Simulation summary

We ran DFT (r2SCAN) on a Si dangling bond (backed by three Si) near the interface of HfO2 on Si(001) (0.6 Å into the Si from interface 1, the upper (001) face of Si against HfO2, total charge 0, reaction: Si• + H2O → Si-OH + H) (remark: one path at one site in one model; the released atom ends up bonded, not free; an end point may not be fully relaxed; more than one step, with one saddle converged; not checked against measurements) and found that its ΔE‡ (forward) is 1.46 eV and its reverse energy barrier is 1.19 eV.
When a regular In–O bond near the a-SiO$_2$/a-InGaZnO$_4$ interface (model 2) (0.2 Å into the amorphous SiO2 from interface 2, total charge 0, reaction: In-O + H2 → In-H + H-O) is calculated with HISS (remark: one path at one site in one model; may include a change elsewhere in the stack; not checked against measurements), the ΔE‡ (forward) is 1.39 eV, the reverse energy barrier is 0.34 eV and the ΔE$_{rxn}$ is 1.05 eV.
When an N vacancy near the interface of a Si$_3$N$_4$ layer on the polar faces of Al$_{0.25}$Ga$_{0.75}$N (3.9 Å into the Al0.25Ga0.75N from interface 1, the metal face, (0001), of Al0.25Ga0.75N against Si3N4, total charge +2, reaction: H in the N vacancy → the vacancy + H on a nearby anion) is calculated with hybrid DFT (HSE06) (remark: one path at one site in one model; not checked against measurements), the ΔE‡ (forward) is 2.26 eV.
We ran HSE06+D3(BJ) on an N monovacancy near the interface of h-BN-capped monolayer MoS$_2$ (1.8 Å into the h-BN from interface 1, total charge +1, reaction: the N vacancy + H2 → 2 H on its cations) (remark: one path at one site in one model; an end point may not be fully relaxed; may include a change elsewhere in the stack; not checked against measurements) and found that its ΔE‡ (forward) is 0.10 eV, its reverse energy barrier is 2.04 eV and its ΔE$_{rxn}$ is -1.94 eV.
We ran DFT (r2SCAN) on a Si dangling bond (backed by three C) near the interface of nitrided SiO2 on the polar faces of 4H-SiC (0.7 Å into the 4H-SiC from interface 1, the Si face, (0001), of 4H-SiC against nitrided SiO2, total charge 0, reaction: Si-H → bare Si + H on a nearby anion) (remark: one path at one site in one model; the same calculation in HSE06 missed its lab check) and found that its ΔE‡ (forward) is 3.78 eV, its reverse energy barrier is 0.20 eV and its ΔE$_{rxn}$ is 3.58 eV.
When oxygen vacancy (V_O) close to the interface between amorphous HfO$_2$ and amorphous In$_2$O$_3$ (5.4 Å into the amorphous HfO2 from interface 1, total charge +1, reaction: H in the O vacancy → the vacancy + H on a nearby anion) is calculated with DFT (r2SCAN) (remark: one path at one site in one model; not checked against measurements), the ΔE‡ (forward) is 2.39 eV.
We ran HISS on oxygen vacancy (V_O) close to the interface between amorphous HfO$_2$ and amorphous In$_3$GaZn$_2$O$_8$ (2.0 Å into the amorphous HfO2 from interface 1, total charge +2, reaction: H in the O vacancy + H on a nearby anion → the vacancy + H2) (remark: one path at one site in one model; not checked against measurements) and found that its ΔE‡ (forward) is 0.42 eV, its reverse energy barrier is 0.26 eV and its ΔE$_{rxn}$ is 0.17 eV.
When normal O site near the interface of an amorphous HfO$_2$ film on amorphous InGa$_3$Zn$_2$O$_8$ (3.0 Å into the amorphous HfO2 from interface 2, total charge +1, reaction: O-H → H on another O, sought towards the channel's middle) is calculated with HISS (remark: one path at one site in one model; not checked against measurements), the ΔE‡ (forward) is 1.52 eV, the reverse energy barrier is 1.39 eV and the ΔE$_{rxn}$ is 0.13 eV.
We ran hybrid DFT (HSE06) on a Ga dangling bond (backed by three As) near the interface of HfO2 on GaAs(110) (1.0 Å into the GaAs from interface 2, the lower (110) face of GaAs against HfO2, total charge 0, reaction: Ga• + H2 → Ga-H + H) (remark: one path at one site in one model; the released atom ends up bonded, not free; not checked against measurements) and found that its ΔE‡ (forward) is 0.60 eV, its reverse energy barrier is 0.66 eV and its ΔE$_{rxn}$ is -0.07 eV.
We ran RPBE on a Si dangling bond (backed by three Si) near the interface of SiO2 on Si0.75Ge0.25(001) strained to Si (0.8 Å into the Si0.75Ge0.25 from interface 2, total charge 0, reaction: Si-H → bare Si + H on a nearby anion) (remark: one path at one site in one model; the same calculation in HSE06 missed its lab check) and found that its ΔE‡ (forward) is 2.64 eV.
We ran HISS on an As dangling bond (backed by two Ga and one As) near the interface of Al2O3 on As-terminated GaAs(001) (1.2 Å into the GaAs from interface 1, the upper As-terminated (001) face of GaAs against Al2O3, total charge +1, reaction: As-H + H in a bond of the channel → bare As + H2) (remark: one path at one site in one model; a route with other bond changes is lower; the bonds that change differ from those named; an end point may not be fully relaxed; not checked against measurements) and found that its ΔE‡ (forward) is 2.42 eV and its reverse energy barrier is 0.72 eV.
When an O dangling bond (backed by one Si) near the interface of SiO2 on Si(001) (3.8 Å into the amorphous SiO2 from interface 1, total charge 0, reaction: O-H + H′2 → O-H′ + HH′) is calculated with HISS (remark: one path at one site in one model; the reactants have a lower arrangement; the same calculation in HSE06 missed its lab check), the ΔE‡ (forward) is 3.01 eV and the ΔE$_{rxn}$ is -0.07 eV.
We ran r²SCAN+rVV10 on V_O near an interface of HfO$_2$/SiO$_2$/Si(001) (0.1 Å into the amorphous HfO2 from interface 2, the first interface of SiO2 with HfO2, total charge 0, reaction: the O vacancy + H2 → 2 H on its cations) (remark: one path at one site in one model; not checked against measurements) and found that its ΔE‡ (forward) is 0.16 eV, its reverse energy barrier is 1.85 eV and its ΔE$_{rxn}$ is -1.69 eV.
When a Si dangling bond (backed by three Si, a centre of the Pb family) near the interface of Si$_4$O$_5$N$_2$ on Si(001) (0.9 Å into the Si from interface 1, total charge 0, reaction: Si-H → bare Si + H on a nearby anion) is calculated with DFT (r2SCAN) (remark: one path at one site in one model; the same calculation in HSE06 missed its lab check), the ΔE‡ (forward) is 1.98 eV, the reverse energy barrier is 0.67 eV and the ΔE$_{rxn}$ is 1.31 eV.
When an N monovacancy near the interface of h-BN-capped monolayer WSe$_2$ (1.9 Å into the h-BN from interface 1, total charge +1, reaction: the N vacancy + H2 → 2 H on its cations) is calculated with r²SCAN+rVV10 (remark: one path at one site in one model; an end point may not be fully relaxed; may include a change elsewhere in the stack; not checked against measurements), the ΔE‡ (forward) is 0.16 eV, the reverse energy barrier is 1.98 eV and the ΔE$_{rxn}$ is -1.83 eV.
We ran DFT (r2SCAN) on a regular O atom near the interface of amorphous Al2O3 on amorphous InGaZn4O7 (6.4 Å into the amorphous InGaZn4O7 from interface 1, total charge +1, reaction: O-H → H on another O, sought towards the channel's middle) (remark: one path at one site in one model; not checked against measurements) and found that its ΔE‡ (forward) is 0.55 eV.
When an O vacancy close to the interface of a HfO$_2$/SiO$_2$ gate stack on Si$_{0.75}$Ge$_{0.25}$(001) biaxially strained to match Si (0.7 Å into the amorphous SiO2 from interface 1, the upper (001) face of Si0.75Ge0.25 against SiO2, total charge 0, reaction: Si-Si + H2 → Si-H + H-Si) is calculated with DFT (r2SCAN) (remark: one path at one site in one model; the reactants have a lower arrangement; not checked against measurements), the ΔE‡ (forward) is 1.12 eV and the ΔE$_{rxn}$ is -1.23 eV.
When oxygen vacancy (V_O) close to the interface between amorphous La$_2$O$_3$ and amorphous SiO$_2$ (0.5 Å into the amorphous La2O3 from interface 1, total charge +2, reaction: H in the O vacancy + H on a nearby anion → the vacancy + H2) is calculated with hybrid DFT (HSE06) (remark: one path at one site in one model; more than one step, with one saddle converged; not checked against measurements), the ΔE‡ (forward) is 3.65 eV.
We ran RPBE on a threefold-coordinated As with a dangling bond, bonded to one As, one Ga and one In, near the interface of Al$_2$O$_3$ on the As-terminated In$_{0.5}$Ga$_{0.5}$As(001) surface (1.4 Å into the In0.5Ga0.5As from interface 2, the lower As-terminated (001) face of In0.5Ga0.5As against Al2O3, total charge 0, reaction: among the atoms of As• + HF, a step that breaks As-H and forms As-H) (remark: one path at one site in one model; a more direct path may be much lower; more than one step, with one saddle converged; not checked against measurements) and found that its ΔE‡ (forward) is 1.72 eV.
We ran r²SCAN+rVV10 on a regular Al-Sn bond near the interface of amorphous Al2O3 on SnO(001) (0.7 Å into the SnO from interface 1, total charge 0, reaction: Al-Sn + H2O → Al-OH + H-Sn) (remark: one path at one site in one model; an end point may not be fully relaxed; the reactants have a lower arrangement; not checked against measurements) and found that its ΔE‡ (forward) is 1.99 eV and its ΔE$_{rxn}$ is 0.48 eV.
We ran HISS on a regular Hf-O bond near the interface of monoclinic HfO2(001) on amorphous SiO2 (0.3 Å into the monoclinic HfO2 from interface 1, total charge 0, reaction: Hf-O + H2 → Hf-H + H-O) (remark: one path at one site in one model; not checked against measurements) and found that its ΔE‡ (forward) is 1.78 eV, its reverse energy barrier is 0.68 eV and its ΔE$_{rxn}$ is 1.10 eV.
When a near-interface Si dangling bond with three N back-bonds at Si$_3$N$_4$ on both polar faces of GaN (5.1 Å into the amorphous Si3N4 from interface 2, the N face, (000-1), of GaN against Si3N4, total charge 0, reaction: Si-H + HF → Si-F + H2) is calculated with DFT (r2SCAN) (remark: one path at one site in one model; not checked against measurements), the ΔE‡ (forward) is 1.69 eV, the reverse energy barrier is 0.70 eV and the ΔE$_{rxn}$ is 1.00 eV.
When a Si dangling bond (backed by two N and one O) near the interface of Si2N2O on Si(001) (3.4 Å into the amorphous Si2N2O from interface 2, total charge 0, reaction: Si-H + H′2 → Si-H′ + HH′) is calculated with hybrid DFT (HSE06) (remark: one path at one site in one model; not checked against measurements), the ΔE‡ (forward) is 2.41 eV, the reverse energy barrier is 2.41 eV and the ΔE$_{rxn}$ is 0.00 eV.
When normal O site near the interface of an amorphous HfO$_2$ film on amorphous InGaZnO$_4$ (0.8 Å into the amorphous HfO2 from interface 1, total charge +1, reaction: O-H → H on another O, sought towards the channel's middle) is calculated with HISS (remark: one path at one site in one model; may include a change elsewhere in the stack; not checked against measurements), the ΔE‡ (forward) is 0.30 eV.
We ran HISS on oxygen vacancy (V_O) close to the interface between amorphous Al$_2$O$_3$ and amorphous In$_3$GaZn$_2$O$_8$ (6.6 Å into the amorphous In3GaZn2O8 from interface 2, total charge +1, reaction: H in the O vacancy → the vacancy + H on a nearby anion) (remark: one path at one site in one model; not checked against measurements) and found that its ΔE‡ (forward) is 1.21 eV.
We ran hybrid DFT (HSE06) on intact Zn–O bond near the amorphous HfO$_2$/amorphous InGaZn$_4$O$_7$ interface (0.2 Å into the amorphous HfO2 from interface 1, total charge 0, reaction: among the atoms of Zn-O + HF, a step that breaks Zn-O, Zn-O, Hf-O, Hf-F, Hf-O, Hf-O, Hf-F, Hf-O and O-H and forms Ga-O, Hf-O, Hf-O, Hf-O, Hf-F, Hf-F and O-H) (remark: one path at one site in one model; a more direct path may be much lower; not checked against measurements) and found that its ΔE‡ (forward) is 1.59 eV and its reverse energy barrier is 1.21 eV.
We ran hybrid DFT (HSE06) on an O vacancy near the interface of amorphous Al2O3 on amorphous InGaZnO4 (1.5 Å into the amorphous InGaZnO4 from interface 1, total charge +1, reaction: H in the O vacancy → the vacancy + H on a nearby anion) (remark: one path at one site in one model; not checked against measurements) and found that its ΔE‡ (forward) is 1.38 eV, its reverse energy barrier is 1.18 eV and its ΔE$_{rxn}$ is 0.20 eV.
We ran HISS on the Ge_2Si≡Ge• defect near the interface of SiO$_2$ on unstrained Si$_{0.25}$Ge$_{0.75}$(001) (0.5 Å into the Si0.25Ge0.75 from interface 2, total charge 0, reaction: Ge• + H2O → Ge-OH + H) (remark: one path at one site in one model; the released atom ends up bonded, not free; not checked against measurements) and found that its ΔE‡ (forward) is 1.69 eV, its reverse energy barrier is 1.01 eV and its ΔE$_{rxn}$ is 0.68 eV.
When a Si dangling bond (backed by two Si and one Ge, a centre of the Pb family) near the interface of SiO2 on Si0.5Ge0.5(001) strained to Si (0.9 Å into the Si0.5Ge0.5 from interface 1, total charge 0, reaction: Si• + H2 → Si-H + H) is calculated with r²SCAN+rVV10 (remark: one path at one site in one model; the released atom ends up bonded, not free; the reactants have a lower arrangement; the same calculation in HSE06 missed its lab check), the ΔE‡ (forward) is 1.07 eV.